Computed values

r2SCAN+rVV10 gives AgS8V4 (Pm, no. 6) an unscreened plasma frequency of 0.81 eV, a Fermi velocity v_F (rms) of 1.73 ×10⁵ m/s, a ρ_0 × λ of 135 ×10⁻¹⁶ Ω m², a smallest principal plasma frequency of 0.08 eV, a largest intraband plasma frequency of 1.37 eV and a resistivity × MFP along the best axis of 48.4 ×10⁻¹⁶ Ω m².
DFT (r2SCAN) predicts that CuInPd2 (I4/mmm, no. 139) has an unscreened plasma frequency of 7.06 eV, a Fermi velocity v_F (rms) of 11.0 ×10⁵ m/s, a ρ_0 × λ of 11.0 ×10⁻¹⁶ Ω m², a smallest principal plasma frequency of 6.16 eV, a largest intraband plasma frequency of 8.58 eV and a resistivity × MFP along the best axis of 7.64 ×10⁻¹⁶ Ω m².
DFT (r2SCAN) gives AlAu3La3Mg2 (Amm2, no. 38) an unscreened plasma frequency of 3.17 eV, a Fermi velocity v_F (rms) of 3.72 ×10⁵ m/s, a ρ_0 × λ of 19.4 ×10⁻¹⁶ Ω m², a smallest principal plasma frequency of 2.38 eV, a largest intraband plasma frequency of 4.20 eV and a resistivity × MFP along the best axis of 11.8 ×10⁻¹⁶ Ω m².
DFT (r2SCAN) gives Al5Ni6Zn (Cmmm, no. 65) an unscreened plasma frequency of 6.64 eV, a Fermi velocity v_F (rms) of 6.80 ×10⁵ m/s, a ρ_0 × λ of 7.82 ×10⁻¹⁶ Ω m², a smallest principal plasma frequency of 6.37 eV, a largest intraband plasma frequency of 6.87 eV and a resistivity × MFP along the best axis of 7.42 ×10⁻¹⁶ Ω m².